* SmPd2Au3 in Imm2: DFT (LDA) density 14.95 g/cc, DOS at the Fermi level 0.22 per eV per atom
* Sr4SbCl5 in Immm: r2SCAN+rVV10 density 3.37 g/cc, energy relative to the most stable decomposition products 76 meV/atom, E_coh 4.17 eV atom⁻¹
* SrAlBS4 in P4/nbm: DFT-PBE density 2.78 g/cc, energy relative to the most stable decomposition products 96 meV/atom, E_coh 4.48 eV atom⁻¹
* Rb2LiLuCl6 in I4/m: r2SCAN+rVV10 density 3.57 g/cc, energy relative to the most stable decomposition products -19 meV/atom, E_coh 4.02 eV atom⁻¹
* Yb2Th3 in P-3m1: r2SCAN+rVV10 density 10.91 g/cc, energy relative to the most stable decomposition products 41 meV/atom, E_coh 4.68 eV atom⁻¹, DOS at the Fermi level 1.54 per eV per atom
* Pt17Ag4Ge3 in P-1: DFT-r2SCAN density 17.60 g/cc, energy relative to the most stable decomposition products 29 meV/atom, E_coh 5.15 eV atom⁻¹, DOS at the Fermi level 0.67 per eV per atom
* Ca3SiO in Pm-3m: r2SCAN+rVV10 density 2.66 g/cc, energy relative to the most stable decomposition products -29 meV/atom, E_coh 4.54 eV atom⁻¹
* NiS2 in Fd-3m: r2SCAN+rVV10 density 4.01 g/cc, energy relative to the most stable decomposition products 122 meV/atom, E_coh 4.02 eV atom⁻¹, DOS at the Fermi level 0.18 per eV per atom; vs measured: NiS2 (vaesite, Pa-3): density = 4.435 g/cm³ (298 K, X-ray cell volume)
* PbMgF6 in R-3: r2SCAN+rVV10 density 5.47 g/cc, energy relative to the most stable decomposition products -23 meV/atom, E_coh 4.07 eV atom⁻¹
* NiBe3Al2 in R-3m: DFT-r2SCAN density 3.73 g/cc, energy relative to the most stable decomposition products -7 meV/atom, E_coh 4.18 eV atom⁻¹, DOS at the Fermi level 0.26 per eV per atom
* BIBO (BiB3O6): DFT-r2SCAN density 4.93 g/cc, energy relative to the most stable decomposition products 12 meV/atom, E_coh 6.09 eV atom⁻¹; vs measured: density = 4.9 g/cm³
* Zr2CoNi5 in Amm2: DFT-r2SCAN density 8.60 g/cc, energy relative to the most stable decomposition products 37 meV/atom, E_coh 5.29 eV atom⁻¹, DOS at the Fermi level 0.32 per eV per atom
* Er4Cu(C2O4)2(HPO3)4(OH)·7H2O in P1: DFT-r2SCAN density 3.69 g/cc, energy relative to the most stable decomposition products 131 meV/atom
* AgTa3O8 in C2/c: DFT-r2SCAN density 8.64 g/cc, E_coh 6.85 eV atom⁻¹
* anhydrite (CaSO4) in Cmcm: DFT-r2SCAN density 2.97 g/cc, energy relative to the most stable decomposition products -255 meV/atom, E_coh 5.13 eV atom⁻¹; vs measured: density = 2.98 g/cm³ (anhydrite, specific gravity), cohesive energy = 2887.8 kJ/mol (298 K, standard enthalpy of atomisation)
* Pt3B in P-31m: DFT-r2SCAN density 18.23 g/cc, E_coh 5.97 eV atom⁻¹, DOS at the Fermi level 0.343 per eV per atom